| compound | space group | system | method | result | experiment |
|---|---|---|---|---|---|
| RbVN2 | I-42d | - | DFT-HSE06 | calculated bandgap 1.38 eV | - |
| HfRb<sub>2</sub>Se<sub>3</sub> | C2/c | - | r²SCAN+rVV10 | mean atomic volume 33.5 Å3/atom | - |
| MoZnTeO<sub>6</sub> | P2<sub>1</sub>2<sub>1</sub>2 | scheme: MBD-FI, parts: layers | HSE06+MBD-FI (on r²SCAN+rVV10's structures) | E<sub>exf</sub> (HSE06+MBD-FI) 24.5 meV Å⁻² | - |
| Zn<sub>2</sub>V | I4/mmm | - | DFT-r2SCAN | mean atomic volume 13.8 Å3/atom | - |
| HfPtSi | Pnma | (210) surface | DFT (LDA) | vacuum work function 4.68 eV | - |
| CoGe<sub>2</sub> | Cmce | - | DFT-r2SCAN | ΔH<sub>f</sub> -0.01 eV/atom | - |
| Zr<sub>2</sub>Y<sub>2</sub>N<sub>3</sub>(201) | C2/m | - | DFT-r2SCAN | specific surface energy 1.70 J/m² | - |
| α-LiGaO2 | R-3m | - | DFT-r2SCAN | ΔH<sub>f</sub> -2.18 eV/atom | - |
| chalcopyrite GaAgSe<sub>2</sub> | - | - | HSE06+D3 | ΔH<sub>f</sub> -0.53 eV/atom | formation enthalpy = -239.4 kJ/mol (298 K, EMF) |
| AlIn<sub>2</sub>N<sub>3</sub> | Cmc2<sub>1</sub> | Mg<sub>i</sub> defect | DFT-r2SCAN | ΔV<sub>rel</sub>(Mg_i) 17.1 Å³; change in total magnetization of the cell upon insertion of one Mg atom 0.00 μ_B | - |
| Y<sub>2</sub>SiSe | I4<sub>1</sub>/amd | - | DFT-r2SCAN | ΔH<sub>f</sub> -1.53 eV/atom | - |
| InGaS3 | P61 | - | derived from HSE06, and from the study of doping limits (r²SCAN, against HSE06's band edges) | separation of the n-type and p-type Fermi-level pinning energies 2.32 eV | - |
| Mn<sub>2</sub>FeP<sub>3</sub>O<sub>12</sub> | Pm | - | r²SCAN+U | theoretical density 3.64 g/cm^3; E<sub>compound</sub> − E<sub>competing</sub> phases 13 meV/atom | - |
| Be<sub>2</sub>PN<sub>3</sub> | Cmc2<sub>1</sub> | face: (1 0 0), atoms: as cut | a search for surface states (r²SCAN) | calculated total extent of surface states into the band gap 1.16 eV; calculated band gap narrowing due to occupied surface states 0.14 eV; calculated band gap narrowing due to unoccupied surface states 1.02 eV | - |
| Tc<sub>3</sub>Zr<sub>3</sub>SiP<sub>2</sub> | P-62m | - | DFT-r2SCAN | ΔH<sub>f</sub> -1.15 eV/atom | - |
| MnScSi<sub>2</sub> | Pbam | - | DFT-r2SCAN | ΔH<sub>f</sub> -0.59 eV/atom | - |